First-principles data

Cu3AlS4 (No. 121); HSE06 hybrid DFT; calculated VBM–CBM gap 0.0 eV
Ti2Fe3Si4 (Cmce); r2SCAN meta-GGA; D(E_F) 0.44 per eV per atom
CrAu14Al (No. 38); r2SCAN meta-GGA; J_s 0.19 T; Fermi-level spin polarization 1 %
Li2ZnRhF8 (No. 65); r2SCAN meta-GGA; Rh–F nearest-neighbor distance 1.89 Å; Zn–F nearest-neighbor distance 1.89 Å; Li–F nearest-neighbor distance 1.92 Å
YTi2 (No. 63); r2SCAN meta-GGA; 400–700 nm absorption cross section per volume of a sphere in water in the small-particle limit 14 μm²/μm³; 700–1350 nm absorption cross section per volume of a sphere in water in the small-particle limit 4.4 μm²/μm³
TlBa2Cu2AmO7 (No. 25); r2SCAN+U; number of electrons in occupied 3d states per Cu atom 9.3; centroid of the occupied Cu 3d PDOS (E_F = 0) -4.70 eV; number of electrons in occupied 6d states per Am atom 1.2; centroid of the occupied Am 6d PDOS (E_F = 0) -4.63 eV; number of electrons in occupied 5f states per Am atom 6.2; centroid of the occupied Am 5f PDOS (E_F = 0) -0.80 eV
Y4Sb3P (No. 65); HSE06 hybrid DFT; calculated band gap with SOC 0.00 eV
AcMnIO6 (No. 149); r2SCAN meta-GGA; magnitude of the O quadrupole coupling constant 8.57 MHz; highest NQR transition frequency for O 2.55 MHz
CaAuAs (P63/mmc); r2SCAN meta-GGA; average volume per atom 22 Å3/atom
Ti3Ta2Mo (No. 2); r2SCAN meta-GGA; number of electrons in occupied 3d states per Ti atom 2.9; centroid of the occupied Ti 3d PDOS (E_F = 0) -1.31 eV; number of electrons in occupied 5d states per Ta atom 4.1; centroid of the occupied Ta 5d PDOS (E_F = 0) -1.71 eV; number of electrons in occupied 4d states per Mo atom 5.5; centroid of the occupied Mo 4d PDOS (E_F = 0) -1.88 eV
Pb3(AsO4)2 (No. 166); r2SCAN meta-GGA; number of electrons in occupied 6s states per Pb atom 1.9; lead 6s band centre (filled states only, valence band top at zero) -5.31 eV; number of electrons in occupied 6p states per Pb atom 0.8; lead 6p band centre (filled states only, valence band top at zero) -3.42 eV; number of electrons in occupied 4s states per As atom 0.5; arsenic 4s band centre (filled states only, valence band top at zero) -8.36 eV
Hg3SiSe2F6 (No. 164); HSE06 hybrid DFT; calculated direct band gap 4.26 eV; calculated band gap with SOC 3.92 eV; calculated direct band gap with SOC 4.26 eV
vulcanite CuTe (Pmmn); r2SCAN+rVV10; principal EFG component V_zz at the Cu site -1.86 ×10²¹ V/m²; copper electric field gradient (EFG) asymmetry parameter 0.10; magnitude of the Cu quadrupole coupling constant 9.91 MHz; highest NQR transition frequency for Cu 4.96 MHz; principal EFG component V_zz at the Te site 30.4 ×10²¹ V/m²; tellurium electric field gradient (EFG) asymmetry parameter 0.09
Sr2MgBiSb (Cmc21); r2SCAN shifted to the HSE06 gap + SOC; refractive index extrapolated to infinite wavelength 3.13; ion-clamped dielectric constant 9.80; n(589 nm) 4.08; long-wavelength birefringence 0.072; birefringence at 589 nm 0.154; E_onset (direct absorption, α = 1/μm) 1.15 eV
CaAgIn4 (No. 63); r2SCAN meta-GGA; bulk modulus B 51 GPa
DyAg5F8 (No. 82); r2SCAN meta-GGA; average volume per atom 14 Å3/atom
CuPt-ordered Ga2AsP; r2SCAN shifted to the HSE06 gap; calculated onset energy in excess of the band gap E_g 0.23 eV; E_onset (direct absorption, α = 10/μm) 3.02 eV; α_dir(589 nm) 1.2 per μm; ideal PCE at 0.5 μm absorber thickness (direct transitions only) 19.8 %
K2BaNp2S7 (No. 139); r2SCAN+rVV10; m_e* 7.50 mₑ
CaCu2Ga2 (No. 129); r2SCAN meta-GGA; wavelength of the reflectance dip 700 nm; dip reflectivity R_dip 72 %
K2NdPmS4 (No. 10); r2SCAN+rVV10; formation energy -2.2 eV atom⁻¹
Ce5Si3 (No. 193); r2SCAN meta-GGA; Ce-5d N(E_F) per eV per Ce atom 0.49; Ce-4f N(E_F) per eV per Ce atom 1.19; Si-3p N(E_F) per eV per Si atom 0.12
Ni2PdAs (No. 63); r2SCAN meta-GGA; ρλ along the worst axis 16.3 ×10⁻¹⁶ Ω m²
BaSr2Al9 (No. 166); r2SCAN meta-GGA; average volume per atom 23 Å3/atom
V2CrPtN (No. 123); r2SCAN meta-GGA; CIE L* 79; colour parameter a* 0.00; b* 5; CIELAB chroma 5
Ca2MnPuO6 (No. 148); r2SCAN+U; net spin moment 0.7 μ_B/atom
SrNiSn (No. 129); r2SCAN meta-GGA; number of electrons in occupied 3d states per Ni atom 9.0; centroid of the occupied Ni 3d PDOS (E_F = 0) -1.59 eV; number of electrons in occupied 5s states per Sn atom 1.6; centroid of the occupied Sn 5s PDOS (E_F = 0) -7.58 eV; number of electrons in occupied 5p states per Sn atom 3.6; centroid of the occupied Sn 5p PDOS (E_F = 0) -2.39 eV
Sc4PdIn3 (P4/mmm); r2SCAN meta-GGA; principal EFG component V_zz at the Pd site 3.69 ×10²¹ V/m²; palladium electric field gradient (EFG) asymmetry parameter 0.00; magnitude of the Pd quadrupole coupling constant 58.9 MHz; highest NQR transition frequency for Pd 17.7 MHz
PtAu6In (No. 38); r2SCAN meta-GGA; 400–700 nm absorption cross section per volume of a sphere in water in the small-particle limit 24 μm²/μm³; 700–1350 nm absorption cross section per volume of a sphere in water in the small-particle limit 3.1 μm²/μm³
NaV2Cl8 (No. 12); r2SCAN meta-GGA; Curie point temperature 51 K; mean-field transition temperature T_MF 74 K; Weiss constant θ 74 K; total magnon bandwidth W_mag 46 meV
RaIn2F8 (C2/m); r2SCAN meta-GGA; formation energy relative to the convex hull 2 meV/atom; E_coh 4.40 eV atom⁻¹; mass density 6.88 g/cm3; energy of formation including the spin-orbit interaction -3.187 eV atom⁻¹
La6RuTe5 (C2/m); r2SCAN+rVV10 (remark: metallic, and in good metals electrons carry most of the heat); K/μ 1.73; longitudinal acoustic velocity 3.68 km/s; transverse sound velocity 2.10 km/s; average speed of sound 2.33 km/s; Debye temperature 216 K; minimum lattice thermal conductivity κ_min 0.42 W/m·K
HgUI4 (No. 15); r2SCAN+rVV10; formation energy relative to the convex hull 117 meV/atom; E_coh 2.91 eV atom⁻¹; mass density 6.22 g/cm3; energy of formation including the spin-orbit interaction -0.796 eV atom⁻¹